HSE06+D3(BJ) predicts that BiSbS2Te (space group P2/m, No. 10) (remark: doubtful: the cell and its end members may not have kept one structure) has an energy of mixing from Bi2S2Te and Sb2S2Te in the R-3m structure of -0.455 meV/atom.